alpha-Al2O3 [R-3c], Ga on Al's site next to a vacancy of Al, charge -3
functional: DFT (r2SCAN)
remark: such values missed their lab check
initial-state shift in O 1s core-electron binding energy (ΔCEBE) from its perfect-crystal value, for a single atom 2.7 Å from the defect center: -1.13 eV
initial-state shift in O 1s core-electron binding energy (ΔCEBE) from its perfect-crystal value, for a single atom 3.0 Å from the defect center: -1.91 eV
initial-state shift in O 1s core-electron binding energy (ΔCEBE) from its perfect-crystal value, for a single atom 3.2 Å from the defect center: -2.16 eV
initial-state shift in O 1s core-electron binding energy (ΔCEBE) from its perfect-crystal value, for a single atom 3.5 Å from the defect center: -2.21 eV
initial-state shift in O 1s core-electron binding energy (ΔCEBE) from its perfect-crystal value, for a single atom 3.8 Å from the defect center: -0.67 eV
initial-state shift in O 1s core-electron binding energy (ΔCEBE) from its perfect-crystal value, for a single atom 4.1 Å from the defect center: -2.16 eV

HfSiO4 [#141], F replacing O adjacent to a missing O atom, net charge +1 e
functional: DFT (r2SCAN)
remark: such values missed their lab check
initial-state shift in O 1s core-electron binding energy (ΔCEBE) from its perfect-crystal value, for a single atom 3.3 Å from the defect center: 0.33 eV
initial-state shift in O 1s core-electron binding energy (ΔCEBE) from its perfect-crystal value, for a single atom 3.6 Å from the defect center: 0.54 eV
O 1s binding energy shift from the defect-free crystal in the initial-state approximation, for one atom 3.7 Å from the defect centre (lower value of 2 site types at this distance): 0.32 eV
initial-state O 1s core-level binding energy shift relative to the pristine crystal for an atom 3.7 Å from the defect center (higher value of 2 inequivalent site types at that distance): 0.39 eV
initial-state shift in O 1s core-electron binding energy (ΔCEBE) from its perfect-crystal value, for a single atom 5.0 Å from the defect center: 0.49 eV

α-quartz SiO2, S replacing O adjacent to S replacing O, net charge 0 e
functional: DFT (r2SCAN)
remark: such values missed their lab check
initial-state shift in O 1s core-electron binding energy (ΔCEBE) from its perfect-crystal value, for a single atom 3.6 Å from the defect center: -0.11 eV
initial-state shift in O 1s core-electron binding energy (ΔCEBE) from its perfect-crystal value, for a single atom 3.7 Å from the defect center: -0.08 eV
initial-state shift in O 1s core-electron binding energy (ΔCEBE) from its perfect-crystal value, for a single atom 4.1 Å from the defect center: 0.17 eV
initial-state shift in O 1s core-electron binding energy (ΔCEBE) from its perfect-crystal value, for a single atom 4.2 Å from the defect center: -0.05 eV
initial-state shift in O 1s core-electron binding energy (ΔCEBE) from its perfect-crystal value, for a single atom 4.3 Å from the defect center: 0.05 eV
initial-state shift in O 1s core-electron binding energy (ΔCEBE) from its perfect-crystal value, for a single atom 4.8 Å from the defect center: 0.05 eV

ordered Hf0.5Zr0.5O2 [#7], Mg replacing Hf adjacent to N replacing O, +3 charge state, polar o-phase, Hf and Zr ordered on alternate (001) planes, O site with O–Hf = 2.04–2.13 Å (×2) and O–Zr = 2.17 Å (×1)
functional: DFT (r2SCAN)
remark: such values missed their lab check
initial-state ΔBE(O 1s) w.r.t. perfect crystal (one atom at r = 3.2 Å from defect center, 3rd highest value of 4 site types at this r): 0.08 eV
O 1s BE shift vs. defect-free bulk in the initial-state approximation (single atom 3.2 Å from the defect centre, 2nd highest in value of 4 environments at this distance): 0.41 eV
initial-state O 1s ΔBE referenced to the defect-free host (1 atom, distance to defect center 3.2 Å, algebraic maximum over 4 nonequivalent sites at that distance): 0.63 eV
initial-state shift in O 1s core-electron binding energy (ΔCEBE) from its perfect-crystal value, for a single atom 3.4 Å from the defect center: 0.67 eV
initial-state shift in O 1s core-electron binding energy (ΔCEBE) from its perfect-crystal value, for a single atom 3.5 Å from the defect center: 0.73 eV
initial-state shift in O 1s core-electron binding energy (ΔCEBE) from its perfect-crystal value, for a single atom 4.0 Å from the defect center: 0.72 eV